Simulation summary

Σ59 (553)[1-10] symmetric tilt grain boundary in diamond-cubic Ge / DFT-PBEsol (remark: not checked against measurements; may depend on the cell's size) / GB energy 0.306 J/m^2
Σ3 (22-1)//(001) asymmetric tilt boundary about [1-10] in body-centered cubic niobium / DFT-r2SCAN (remark: this method missed its lab check) / GB energy 0.744 J/m^2 / interfacial excess volume per unit area 0.09 Å